CoRh [P2/m], (001) slab, 12.6-Å-thick slab / DFT (PBEsol) / mean density of states in a window of roughly ±0.2 eV centred on EF: 1.553 states/eV per atom / spin polarization near EF: -21.09 % / maximum spin magnetic moment on a single atom: 1.809 μ_B
CoCuIn3 [P3m1], (11-20) surface, 6.6 Å film / HSE06 hybrid DFT (remark: doubtful) / mean density of states in a window of roughly ±0.2 eV centred on EF: 0.415 states/eV per atom